Computed values

SnAu$_2$ (I4/mmm) by r2SCAN+SOC -> DOS within ~0.2 eV of E$_F$ 0.285 states/eV per atom, avg. Fermi velocity v$_F$ 10.82 10⁵ m/s
HfCa$_2$O$_4$(100) slab (Pbam), 11.4 Å thick by vdW-DF-C09 -> γ$_{surf}$ 1.79 J/m2
MnInCu$_2$Se$_4$ (I$\bar{4}$2m) by HSE06 hybrid DFT -> largest on-site spin moment 4.265 Bohr magnetons
Ba3In2O5Cl2 (I4/mmm) by HSE06 hybrid DFT -> theoretical widest band gap in the vicinity of the Fermi level 2.930 eV, theoretical E$_{gap}$ (HOMO-LUMO) 2.930 eV
ZnPt$_5$Sc$_2$ (Pbam) by HSE06 hybrid DFT -> theoretical band-gap energy 0.00 eV
IrBa$_2$O$_6$ (P6$_3$mc), neutral barium vacancy defect (site 1 of 2), simulation box of 54 atoms by BLYP -> DOS within ~0.4 eV of E$_F$ 0.588 states/eV per atom
CuC$_4$N$_2$H$_4$Cl$_2$, zinc dopant on a copper site in a sheet, substitution level 1/4 by DFT (PBEsol) -> CBM depth below vacuum 4.88 eV
AuLaGe, (11$\bar{2}$0) surface slab, ≈9-Å-thick layer, indices in the ordered crystal's lattice basis by HSE06 hybrid DFT -> vacuum work function 3.60 eV
Sn$_2$RhLa(001) slab (Cmcm), 4.6 Å thick by r2SCAN meta-GGA -> vacuum work function 3.96 eV
AlCuNiZr (P$\bar{6}$m2) by MACE-MPA-0 (machine-learned potential) -> volume 15.2 Å^3/atom
MgPt5Al2 (I4/mmm), (100) surface, 4.0 Å film by HSE12 -> DOS within ~0.2 eV of E$_F$ 0.297 states/eV per atom
zinc-blende CdTe (F$\bar{4}$3m), tin dopant on a tellurium site, substitution level 1/16 by DFT-LDA (remark: doubtful) -> cell spin magnetic moment 0.164 Bohr magnetons, largest on-site spin moment 0.040 Bohr magnetons
rutile TiO$_2$, lanthanum dopant on a titanium site, with 12.5% lanthanum by HSE06 hybrid DFT -> theoretical widest band gap in the vicinity of the Fermi level 3.998 eV, theoretical E$_{gap}$ (HOMO-LUMO) 0.000 eV [experiment: undoped TiO2 (rutile, P42/mnm): band gap 3.0 eV (direct)]
Co$_2$NiSe$_4$ (I4$_1$/amd), sulfur dopant on a selenium site, substitution level 1/16 by r2SCAN meta-GGA -> DOS within ~0.4 eV of E$_F$ 0.524 states/eV per atom
Ru$_3$NiSr$_2$Ge$_4$ (C222) by HSEsol -> theoretical band-gap energy 0.00 eV
V$_2$Ca$_3$O$_8$ (R$\bar{3}$m) by r2SCAN meta-GGA -> ΔE$_f$ -3.10 eV/atom [experiment: V2Ca3O8 (R3c): formation enthalpy -3782.5 kJ/mol (298 K)]